{"formula": "As2CuMg2O8", "sg": "P-1, #2", "xc": "PET-OMat-S (machine-learned potential)", "VRH shear modulus G [GPa]": 37.80, "Hill Young's modulus EH [GPa]": 96.53, "Poisson's ratio (Voigt–Reuss–Hill average)": 0.277, "aggregate compressional wave velocity VP [km/s]": 5.561, "vt (polycrystal) [km/s]": 3.089, "elastic-constant Debye temperature TD [K]": 440.5}